First-principles data

With r2SCAN+rVV10, we obtain for HgCd2Te3 (Cmc21) an electron mass parallel to the c-axis of 0.064 m_e, a m_e* along b of 0.070 m_e and an electron effective mass along [100] of 0.070 m_e. With r2SCAN+U, we obtain for RbMoF₆ (Immm) an electron effective mass along [100] of 22 m_e and a m_e* along b of 25 m_e. Calculations on Cs₂NiVSe₄ (C2/c) with r2SCAN+rVV10 yield a m_e* along b of 5.7 m_e and an electron effective mass along [100] of 31 m_e. With r2SCAN+rVV10, we obtain for K₂AgNbS₄ (Fddd) a m_e* along b of 1.3 m_e, an electron effective mass along [100] of 2.3 m_e and an electron mass parallel to the c-axis of 2.7 m_e. Calculations on SrCaBiSbO6 (P222) with r2SCAN yield an electron effective mass along [100] of 0.50 m_e, a m_e* along b of 0.51 m_e and an electron mass parallel to the c-axis of 0.63 m_e. Calculations on AgN₂HO₆ (C2/c) with r2SCAN+rVV10 yield a m_n* at 13° to the bc-plane normal of 3.6 m_e, a m_e* along b of 7.1 m_e and a conduction-band effective mass at 13° from the c axis of 19 m_e. With r2SCAN, we obtain for CaB₁₂C₂ (Imma) an electron mass parallel to the c-axis of 0.30 m_e, a m_e* along b of 0.31 m_e and an electron effective mass along [100] of 0.40 m_e. With r2SCAN, we obtain for NbP₃O₉ (Cc) a m_n* at 6° to the bc-plane normal of 5.3 m_e and a conduction-band effective mass at 6° from the c axis of 40 m_e. With r2SCAN+U+rVV10, we obtain for TlGeVBr6 (P312) an electron mass m* in the basal (ab) plane of 2.8 m_e and an electron mass parallel to the c-axis of 4.2 m_e. With r2SCAN+U, we obtain for KFeAs2O7 (P-1) a conduction-band effective mass along the [11̄0] axis of 7.9 m_e. With r2SCAN, we obtain for Gd₄Zr₃O₁₂ (P1) an electron effective mass in a direction tilted 18 degrees from the a axis of 2.0 m_e, an electron effective mass m_e* (37° off the b-axis) of 2.9 m_e and a m_e* at 26° from the ab-plane normal of 8.2 m_e. With r2SCAN, we obtain for TlAg₅F₆ (C2/m) an electron effective mass along an axis tilted 14 degrees from [101̄] of 0.46 m_e, a m_e* along b of 0.51 m_e and an electron effective mass along an axis tilted 19 degrees from [101] of 0.64 m_e. With r2SCAN+U, we obtain for Mg₂FeNbO₆ (R3) an electron mass m* in the basal (ab) plane of 15 m_e. Calculations on BiCr2SbO8 (Cmmm) with r2SCAN+U yield an electron effective mass along [100] of 0.50 m_e, a m_e* along b of 0.74 m_e and an electron mass parallel to the c-axis of 0.94 m_e. With r2SCAN, we obtain for IrSbSe (Pca2₁) an electron effective mass along [100] of 0.67 m_e, a m_e* along b of 0.71 m_e and an electron mass parallel to the c-axis of 0.73 m_e. With r2SCAN+U, we obtain for CeCoCr₂O₈ (Cm) an electron effective mass in a direction tilted 8 degrees from the a axis of 4.0 m_e, a m_e* along b of 4.2 m_e and a m_e* at 8° from the ab-plane normal of 24 m_e.